Calculated properties

ZnO (P63mc) with Pb on 2.78% of the Zn sites (1.2×10²¹ cm⁻³), periodic array of neutral dopants, at the undoped r2SCAN lattice, no spin-orbit coupling / HSE06 on r2SCAN geometries (remark: not checked against measurements) / theoretical Pb s gap-level centroid, E − E_VBM: 1.00 eV / theoretical minimum energy of the Pb s in-gap band above the VBM: 0.85 eV / theoretical top of the in-gap Pb s band above the valence band maximum: 1.05 eV / fractional occupation of the Pb s level in the band gap: 100 % / projected weight on Pb of the Pb s-orbital gap state: 27 %